Calculated properties

When an In atom (bonded to 6 O; 3.73 Å from the defect) at an O vacancy holding one H (charge -1; as H on metal; the missing O was bonded to 2 In and 1 Ga; nearest metals In at 1.7 Å, In at 1.8 Å, In at 2.1 Å, In at 3.0 Å and In at 3.6 Å) in amorphous In-Ga-Zn-O (In:Ga:Zn = 4:1:1) is calculated with r2SCAN (remark: not checked against measurements; a learned potential made the glass; it may ionize in a larger cell; metals trap two of the electrons, and in HSE06 such forms are almost never as stable as charge +1; without the cell's charged background, about 0.2 eV higher per unit of positive charge; with the core hole its sign may differ), the initial-state In 1s binding-energy shift (relative to its element's mean in the defect-free film) is -0.16 eV and the initial-state In 1s binding-energy shift (relative to the same atom without the defect) is 0.07 eV.
We ran r2SCAN on an In atom (bonded to 5 O; to 6 O without the defect; 2.52 Å from the defect) at an O vacancy (charge +2; the missing O was bonded to 3 In; nearest metals In at 2.5 Å, In at 2.7 Å, In at 2.8 Å, In at 2.9 Å and In at 3.6 Å) in amorphous In2O3 (remark: not checked against measurements; a learned potential made the glass; without the cell's charged background, about 0.2 eV higher per unit of positive charge; with the core hole its sign may differ) and found that its initial-state In 1s binding-energy shift (relative to its element's mean in the defect-free film) is 0.49 eV and its initial-state In 1s binding-energy shift (relative to the same atom without the defect) is 0.28 eV.
When an In atom (bonded to 5 O; 3.28 Å from the defect) at an O vacancy holding two H (charge +2; as one H on metal and a hydroxyl; the missing O was bonded to 3 In and 1 Zn; nearest metals In at 2.1 Å, In at 2.1 Å, In at 2.6 Å, Zn at 2.7 Å and Ga at 3.2 Å) in a-InGaZnO4 (cooling rate 3 K/ps) is calculated with r2SCAN (remark: not checked against measurements; a learned potential made the glass; without the cell's charged background, about 0.2 eV higher per unit of positive charge; with the core hole its sign may differ), the initial-state In 1s binding-energy shift (relative to its element's mean in the defect-free film) is -0.12 eV and the initial-state In 1s binding-energy shift (relative to the same atom without the defect) is 0.16 eV.
When an In atom (bonded to 4 O; to 6 O without the defect; 2.39 Å from the defect) at an O vacancy (charge +2; the missing O was bonded to 3 In and 1 Ga; nearest metals In at 2.4 Å, In at 2.4 Å, In at 2.7 Å, Ga at 3.0 Å and Ga at 3.5 Å) in amorphous In-Ga oxide (In:Ga = 3:1) is calculated with r2SCAN (remark: not checked against measurements; a learned potential made the glass; includes a lasting rearrangement of the glass; without the cell's charged background, about 0.2 eV higher per unit of positive charge; with the core hole its sign may differ), the initial-state In 1s binding-energy shift (relative to its element's mean in the defect-free film) is 0.45 eV and the initial-state In 1s binding-energy shift (relative to the same atom without the defect) is -0.16 eV.
We ran r2SCAN on an In atom (bonded to 6 O; 3.38 Å from the defect) at interstitial H (charge -1; as H on metal; nearest metals Ga at 1.6 Å, Ga at 2.2 Å, Ga at 3.2 Å, Ga at 3.3 Å and In at 3.4 Å) in amorphous In-Ga-Zn-O (In:Ga:Zn = 1:4:1) (remark: not checked against measurements; a learned potential made the glass; usually not the lowest form at this charge; includes a lasting rearrangement of the glass; without the cell's charged background, about 0.2 eV higher per unit of positive charge; with the core hole its sign may differ) and found that its initial-state In 1s binding-energy shift (relative to its element's mean in the defect-free film) is -0.12 eV and its initial-state In 1s binding-energy shift (relative to the same atom without the defect) is -0.07 eV.
We ran r2SCAN on an In atom (bonded to 5 O; 3.67 Å from the defect) at an O vacancy (charge 0; the missing O was bonded to 2 In and 2 Ga; nearest metals Ga at 1.8 Å, In at 1.8 Å, Ga at 2.2 Å, In at 2.8 Å and Ga at 3.5 Å) in amorphous In-Ga oxide (In:Ga = 1:2) (remark: not checked against measurements; a learned potential made the glass; includes a lasting rearrangement of the glass; with the core hole its sign may differ) and found that its initial-state In 1s binding-energy shift (relative to its element's mean in the defect-free film) is 0.20 eV and its initial-state In 1s binding-energy shift (relative to the same atom without the defect) is 0.26 eV.
We ran r2SCAN on an In atom (bonded to 6 O; 3.71 Å from the defect) at an O vacancy (charge 0; the missing O was bonded to 1 In and 2 Zn; nearest metals In at 1.7 Å, Zn at 1.7 Å, Zn at 2.6 Å, In at 3.5 Å and In at 3.6 Å) in a-InZnO (In:Zn = 5:1) (remark: not checked against measurements; a learned potential made the glass; with the core hole its sign may differ) and found that its initial-state In 1s binding-energy shift (relative to its element's mean in the defect-free film) is 0.25 eV and its initial-state In 1s binding-energy shift (relative to the same atom without the defect) is -0.13 eV.
We ran r2SCAN on an In atom (bonded to 5 O; 3.31 Å from the defect) at interstitial H (charge -1; as H on metal; nearest metals In at 1.9 Å, In at 2.2 Å, In at 2.6 Å, In at 3.2 Å and In at 3.3 Å) in amorphous In-Ga-Zn oxide (In:Ga:Zn = 10:1:1) (remark: not checked against measurements; a learned potential made the glass; usually not the lowest form at this charge; without the cell's charged background, about 0.2 eV higher per unit of positive charge; with the core hole its sign may differ) and found that its initial-state In 1s binding-energy shift (relative to its element's mean in the defect-free film) is 0.15 eV and its initial-state In 1s binding-energy shift (relative to the same atom without the defect) is 0.03 eV.
We ran r2SCAN on an In atom (bonded to 6 O; 2.56 Å from the defect) at interstitial H (charge -1; as a hydroxyl; nearest metals In at 2.6 Å, Zn at 2.7 Å, In at 2.8 Å, Zn at 2.8 Å and Zn at 2.9 Å) in a-InZnO (In:Zn = 1:2) (remark: not checked against measurements; a learned potential made the glass; metals trap two of the electrons, and in HSE06 such forms are almost never as stable as charge +1; includes a lasting rearrangement of the glass; without the cell's charged background, about 0.2 eV higher per unit of positive charge; with the core hole its sign may differ) and found that its initial-state In 1s binding-energy shift (relative to its element's mean in the defect-free film) is -0.17 eV and its initial-state In 1s binding-energy shift (relative to the same atom without the defect) is -0.12 eV.
We ran r2SCAN on an In atom (bonded to 6 O; 2.44 Å from the defect) at an O vacancy (charge +2; the missing O was bonded to 2 In and 1 Ga; nearest metals In at 2.0 Å, In at 2.4 Å, Ga at 2.6 Å, Ga at 3.0 Å and Ga at 3.4 Å) in amorphous In-Ga-Zn-O (In:Ga:Zn = 3:2:1) (remark: not checked against measurements; a learned potential made the glass; without the cell's charged background, about 0.2 eV higher per unit of positive charge; with the core hole its sign may differ) and found that its initial-state In 1s binding-energy shift (relative to its element's mean in the defect-free film) is 0.03 eV and its initial-state In 1s binding-energy shift (relative to the same atom without the defect) is 0.03 eV.
We ran r2SCAN on an In atom (bonded to 6 O; to 5 O without the defect; 1.85 Å from the defect) at an O vacancy (charge +2; the missing O was bonded to 2 In, 1 Ga and 1 Zn; nearest metals In at 1.9 Å, Zn at 2.0 Å, Ga at 2.4 Å, In at 2.6 Å and Zn at 3.2 Å) in amorphous In-Ga-Zn oxide (In:Ga:Zn = 1:1:4) (remark: not checked against measurements; a learned potential made the glass; without the cell's charged background, about 0.2 eV higher per unit of positive charge; with the core hole its sign may differ) and found that its initial-state In 1s binding-energy shift (relative to its element's mean in the defect-free film) is 0.27 eV and its initial-state In 1s binding-energy shift (relative to the same atom without the defect) is 0.28 eV.
We ran r2SCAN on an In atom (with a share of the trapped electrons; neighbours O at 2.12, 2.12, 2.23, 2.33 and 2.64 Å; nearest metal In at 2.78 Å; 3.52 Å from the defect) at interstitial H (charge -1; as a hydroxyl; nearest metals Zn at 2.5 Å, Ga at 2.5 Å, Zn at 2.5 Å, In at 2.6 Å and In at 2.8 Å) in amorphous In-Ga-Zn-O (In:Ga:Zn = 3:1:1) (remark: not checked against measurements; a learned potential made the glass; it may ionize in a larger cell; metals trap two of the electrons, and in HSE06 such forms are almost never as stable as charge +1; includes a lasting rearrangement of the glass; without the cell's charged background, about 0.2 eV higher per unit of positive charge; with the core hole its sign may differ) and found that its initial-state In 1s binding-energy shift (relative to its element's mean in the defect-free film) is 0.09 eV and its initial-state In 1s binding-energy shift (relative to the same atom without the defect) is 0.42 eV.
When an In atom (bonded to 5 O; 2.52 Å from the defect) at interstitial H (charge -1; as H on metal; nearest metals Ga at 1.5 Å, Ga at 2.5 Å, In at 2.5 Å, Ga at 3.0 Å and Ga at 3.2 Å) in a-InGaO (In:Ga = 1:5) is calculated with r2SCAN (remark: not checked against measurements; a learned potential made the glass; usually not the lowest form at this charge; includes a lasting rearrangement of the glass; without the cell's charged background, about 0.2 eV higher per unit of positive charge; with the core hole its sign may differ), the initial-state In 1s binding-energy shift (relative to its element's mean in the defect-free film) is 0.08 eV and the initial-state In 1s binding-energy shift (relative to the same atom without the defect) is -0.16 eV.
When an In atom (bonded to 5 O; to 6 O without the defect; 2.47 Å from the defect) at an O vacancy (charge +2; the missing O was bonded to 3 In and 1 Zn; nearest metals Zn at 2.1 Å, In at 2.5 Å, In at 2.8 Å, In at 2.9 Å and Zn at 3.2 Å) in amorphous In-Ga-Zn-O (In:Ga:Zn = 5:1:3) is calculated with r2SCAN (remark: not checked against measurements; a learned potential made the glass; includes a lasting rearrangement of the glass; without the cell's charged background, about 0.2 eV higher per unit of positive charge; with the core hole its sign may differ), the initial-state In 1s binding-energy shift (relative to its element's mean in the defect-free film) is 0.40 eV and the initial-state In 1s binding-energy shift (relative to the same atom without the defect) is 0.29 eV.
We ran r2SCAN on an In atom (bonded to 6 O; 2.57 Å from the defect) at interstitial H (charge +1; as a hydroxyl; nearest metals Zn at 2.3 Å, In at 2.6 Å, In at 2.6 Å, Zn at 2.6 Å and In at 2.9 Å) in a-InZnO (In:Zn = 2:1) (remark: not checked against measurements; a learned potential made the glass; without the cell's charged background, about 0.2 eV higher per unit of positive charge; with the core hole its sign may differ) and found that its initial-state In 1s binding-energy shift (relative to its element's mean in the defect-free film) is 0.38 eV and its initial-state In 1s binding-energy shift (relative to the same atom without the defect) is 0.19 eV.
When an In atom (bonded to 5 O; 3.76 Å from the defect) at interstitial H (charge +1; as a hydroxyl; nearest metals Zn at 2.2 Å, Zn at 2.5 Å, In at 2.6 Å, In at 2.7 Å and Ga at 2.9 Å) in amorphous In-Ga-Zn oxide (In:Ga:Zn = 5:1:6) is calculated with r2SCAN (remark: not checked against measurements; a learned potential made the glass; without the cell's charged background, about 0.2 eV higher per unit of positive charge; with the core hole its sign may differ), the initial-state In 1s binding-energy shift (relative to its element's mean in the defect-free film) is 0.13 eV and the initial-state In 1s binding-energy shift (relative to the same atom without the defect) is 0.06 eV.
We ran r2SCAN on an In atom (bonded to 5 O; 3.41 Å from the defect) at interstitial H (charge +1; as a hydroxyl; nearest metals In at 2.5 Å, Zn at 2.7 Å, In at 2.8 Å, Ga at 2.9 Å and In at 3.1 Å) in amorphous In-Ga-Zn-O (In:Ga:Zn = 2:1:2) (remark: not checked against measurements; a learned potential made the glass; without the cell's charged background, about 0.2 eV higher per unit of positive charge; with the core hole its sign may differ) and found that its initial-state In 1s binding-energy shift (relative to its element's mean in the defect-free film) is 0.21 eV and its initial-state In 1s binding-energy shift (relative to the same atom without the defect) is 0.01 eV.
We ran r2SCAN on an In atom (bonded to 5 O; 3.04 Å from the defect) at interstitial H (charge -1; as H on metal; nearest metals Zn at 1.7 Å, Zn at 1.7 Å, In at 2.6 Å, Zn at 2.8 Å and Zn at 3.0 Å) in a-InZnO (In:Zn = 1:3) (remark: not checked against measurements; a learned potential made the glass; usually not the lowest form at this charge; includes a lasting rearrangement of the glass; without the cell's charged background, about 0.2 eV higher per unit of positive charge; with the core hole its sign may differ) and found that its initial-state In 1s binding-energy shift (relative to its element's mean in the defect-free film) is -0.32 eV and its initial-state In 1s binding-energy shift (relative to the same atom without the defect) is 0.11 eV.
We ran r2SCAN on an In atom (with a share of the trapped electrons; neighbours O at 2.16, 2.16, 2.24 and 2.48 Å; nearest metal In at 2.73 Å; 2.77 Å from the defect) at interstitial H (charge -1; as a hydroxyl; nearest metals In at 2.7 Å, In at 2.8 Å, In at 2.9 Å, Ga at 2.9 Å and Ga at 2.9 Å) in amorphous In-Ga-Zn oxide (In:Ga:Zn = 2:1:1) (remark: not checked against measurements; a learned potential made the glass; metals trap two of the electrons, and in HSE06 such forms are almost never as stable as charge +1; includes a lasting rearrangement of the glass; without the cell's charged background, about 0.2 eV higher per unit of positive charge; with the core hole its sign may differ) and found that its initial-state In 1s binding-energy shift (relative to its element's mean in the defect-free film) is 0.52 eV and its initial-state In 1s binding-energy shift (relative to the same atom without the defect) is 0.42 eV.
When an In atom (bonded to 5 O; 3.89 Å from the defect) at an O vacancy holding one H (charge +1; as H on metal; the missing O was bonded to 3 In; nearest metals In at 2.0 Å, In at 2.2 Å, In at 2.5 Å, Ga at 3.4 Å and In at 3.4 Å) in a-InGaO (In:Ga = 1:1) is calculated with r2SCAN (remark: not checked against measurements; a learned potential made the glass; without the cell's charged background, about 0.2 eV higher per unit of positive charge; with the core hole its sign may differ), the initial-state In 1s binding-energy shift (relative to its element's mean in the defect-free film) is -0.06 eV and the initial-state In 1s binding-energy shift (relative to the same atom without the defect) is 0.24 eV.
When an In atom (bonded to 6 O; 3.31 Å from the defect) at interstitial H (charge +1; as a hydroxyl; nearest metals Zn at 2.5 Å, Zn at 2.6 Å, Zn at 2.6 Å, Zn at 2.9 Å and Zn at 3.0 Å) in amorphous In-Ga-Zn oxide (In:Ga:Zn = 1:1:2) is calculated with r2SCAN (remark: not checked against measurements; a learned potential made the glass; includes a lasting rearrangement of the glass; without the cell's charged background, about 0.2 eV higher per unit of positive charge; with the core hole its sign may differ), the initial-state In 1s binding-energy shift (relative to its element's mean in the defect-free film) is 0.20 eV and the initial-state In 1s binding-energy shift (relative to the same atom without the defect) is 0.08 eV.
When an In atom (with a share of the trapped electrons; neighbours O at 2.15, 2.17 and 2.18 Å; H at 2.43 Å; nearest metal Ga at 2.68 Å; 1.63 Å from the defect) at an O vacancy holding one H (charge -1; as H on metal; the missing O was bonded to 1 In and 2 Ga; nearest metals In at 1.6 Å, Ga at 1.7 Å, Ga at 2.0 Å, Zn at 3.4 Å and In at 3.8 Å) in amorphous In-Ga-Zn-O (In:Ga:Zn = 1:2:1) is calculated with r2SCAN (remark: not checked against measurements; a learned potential made the glass; metals trap two of the electrons, and in HSE06 such forms are almost never as stable as charge +1; without the cell's charged background, about 0.2 eV higher per unit of positive charge; with the core hole its sign may differ), the initial-state In 1s binding-energy shift (relative to its element's mean in the defect-free film) is 0.08 eV and the initial-state In 1s binding-energy shift (relative to the same atom without the defect) is 0.03 eV.
We ran r2SCAN on an In atom (bonded to 5 O; 3.46 Å from the defect) at an O vacancy (charge 0; the missing O was bonded to 3 In and 1 Zn; nearest metals Zn at 1.9 Å, In at 2.1 Å, In at 2.2 Å, In at 2.7 Å and Zn at 3.3 Å) in a-InZnO (In:Zn = 1:1) (remark: not checked against measurements; a learned potential made the glass; the structure isn't a minimum in HSE06; it may ionize in a larger cell; with the core hole its sign may differ) and found that its initial-state In 1s binding-energy shift (relative to its element's mean in the defect-free film) is 0.31 eV and its initial-state In 1s binding-energy shift (relative to the same atom without the defect) is 0.00 eV.
We ran r2SCAN on an In atom (bonded to 6 O; to 5 O without the defect; 3.27 Å from the defect) at interstitial H (charge -1; as H on metal; nearest metals Ga at 1.6 Å, Zn at 2.1 Å, In at 3.1 Å, Zn at 3.2 Å and In at 3.3 Å) in amorphous In-Ga-Zn-O (In:Ga:Zn = 3:1:2) (remark: not checked against measurements; a learned potential made the glass; usually not the lowest form at this charge; includes a lasting rearrangement of the glass; without the cell's charged background, about 0.2 eV higher per unit of positive charge; with the core hole its sign may differ) and found that its initial-state In 1s binding-energy shift (relative to its element's mean in the defect-free film) is -0.13 eV and its initial-state In 1s binding-energy shift (relative to the same atom without the defect) is -0.23 eV.